At the RPBE level, the ScAuSi (0001) surface (P-6m2) shows a dissociative adsorption barrier of gas-phase NH3 (RPBE) of 0.03 eV, a dissociation barrier of adsorbed NH3 (RPBE) of 1.01 eV, a RPBE transition-state energy for NH3 dissociation of 0.03 eV, an adsorption energy of intact NH3 (RPBE) of -0.98 eV and an E_ads(dissociated NH3, adjacent fragments, RPBE) of -1.72 eV.

At the r2SCAN+rVV10 level, CaSiSe3 (C2/c) shows a magnetic moment per atom of 0.0 μB per atom.

At the DFT code (PBEsol) level, SiO2: α-quartz with 2 O removed, structure a046f6 shows an energy relative to the starting structure of 0.26 eV.

According to r2SCAN meta-GGA, Zr2N2Se (P-3m1) has an E_f of -1.9 eV atom⁻¹.

According to PBEsol rigid separation, the HfN/2.4 nm HfO2/0.5 nm SiO2 gate stack with 3 C in the O layer has an ideal work of adhesion of 9.15 J/m².

According to our DFT code (PBEsol), Ru: the Ru(0001) surface with 1 F and 2 Ru added, structure 7e8426 has an energy relative to the starting structure of -0.70 eV.

At the DFT (PBEsol) level, the Sn recoil in GaAs under −1.1% strain shows an EFP of 5.16 eV and a relaxation volume of the pair of -3.85 Å3.

At the r2SCAN meta-GGA level, the Mg2Ni3Si Laves phase (10-11) surface (alternative termination, non-spin-polarized) shows a work function Φ of 3.4 eV.

At the r2SCAN+rVV10 level, LiCu2I3 (P3m1) shows a magnetic moment per atom of 0.0 μB per atom.

At the r2SCAN meta-GGA level, KLi5Nb6O12 (P-3m1) shows a computed Eg (direct) of 1.82 eV.

At the r2SCAN meta-GGA level, the (105) surface of ThIrGe2 (Immm) (remark: on (105), nearest to Ir and Th) shows an energy of dissociatively adsorbed CH4 with adjacent fragments, using the r²SCAN functional of 0.64 eV.

According to r2SCAN+rVV10, NiSn2 (Fm-3m) has a magnetic moment per atom of 0.0 μB per atom.

At the r2SCAN+rVV10 level, BaTh4Co4 (Pmmn) shows a computed energy band gap of 0.0 eV.

According to evGW0, SiB2O5 (C2) has a computed energy band gap of 10.2 eV.

At the r2SCAN+rVV10 level, the (110) surface of Mg(NH2)2 (I-42d) shows a valence band maximum below the vacuum level of 4.9 eV.

According to r2SCAN meta-GGA, Ca3H2S2 (R-3m) has a magnetic moment per atom of 0.0 μB per atom.

According to VASP (HSE06 single points, Freysoldt), 3-fold VO beside both dopants in (Ta, Al) co-doped polar HfO2 with Δμ(O) = −4 eV has an adiabatic detrapping energy of the first captured electron of 2.45 eV, an E_opt of the first trapped electron of 3.62 eV, a correlation energy (U) of 0.529 eV and an E_binding of 0.706 eV.

According to DFT (PBE), the (001) surface of ScRe (P4/nmm) has a surface energy of 1.0 J/m².

When BiSCl (Pnma) is measured, the density is 6.04 g/cm³ (298 K, X-ray). At the r2SCAN+rVV10 level, bismuth sulfochloride (Pnma) shows a ρ_calc of 5.73 g/cc, an E_compound − E_competing phases of 21 meV/atom and a crystal binding energy relative to isolated atoms of 3.12 eV atom⁻¹.

According to r2SCAN meta-GGA, the hexagonal yttrium orthoaluminate (10-10) surface (P6_3/mmc) has a valence band maximum below the vacuum level of 5.5 eV.

According to r2SCAN meta-GGA, SmPdCd (P-62m) has an E_f of -0.7 eV atom⁻¹.

At the r2SCAN meta-GGA level, Th5Ni4B5C5 (P4/n) (spin polarization neglected) shows an E_f of -0.5 eV atom⁻¹.

According to r2SCAN+rVV10, BaLaRh2Si2 (Pmma) has an E_f of -0.6 eV atom⁻¹.

At the G0W0 from r2SCAN level, PbZr3Si4O16 (P-4m2) shows a computed G₀W₀ gap of 4.03 eV.

Measurements on PdBi2 (α, C2/m) find a density of 11.65 g/cm³ (X-ray density). According to r2SCAN+rVV10, PdBi2 (Fm-3m) has a ρ_calc of 11.22 g/cc, a crystal binding energy relative to isolated atoms of 3.40 eV atom⁻¹ and a total density of states (TDOS) at EF of 0.34 per eV per atom.

At the VASP (PBE) level, F adsorbed on the Si-terminated 3C-SiC(111) surface (remark: counted from the hydrogen-terminated face) shows a surface stress change Δτ of -0.143 N/m.

At the VASP (PBE) level, OV⁰ in 3C-SiC with cap Ge and side C+Sn at (−2, −2, +2)% strain shows a zero-field splitting parameter D of 1699 MHz, a transverse zero-field splitting E of 573 MHz, a Fermi contact hyperfine coupling a of ¹³C at C1 of 44.2 MHz and a ¹³C dipolar hyperfine coupling b at C1 of 29.4 MHz.

At the r2SCAN meta-GGA level, Be4Al5B11O28 (P1) shows an average volume per atom of 8 Å3/atom.

At the VASP (PBE) level, ⅔ H + ⅓ CF3 on Ge(111) shows a grafting energy of 0.194 eV per site and a surface ionization potential of 5.20 eV.

According to HSE06 with PBEsol spin-orbit shift, niobium-doped WS2 with a dopant concentration of 10^20.17 cm⁻³, annealed at 600 °C after growth at 950 °C, an anion share of 0.6 and a hydrogen partial pressure of 10^−3.5 bar (remark: hydrogen from H2 or its compound with the anion, whichever gives it the lower chemical potential) has an acceptor ionization energy EA of 0.177 eV.

According to PBEsol ΔSCF, CaP3O8F (P2_1) has a Stokes shift ΔS for Ce³⁺ ions of 0.13 eV.

At the DFT code (rVV10) level, zinc zeolitic imidazolate framework with fluorine in the 2-position and chlorine in the 4,5-positions shows a relative static permittivity εr(0) of 2.36, a mass density (ρ) of 1.55 g/cc and a LCD of 8.20 angstrom.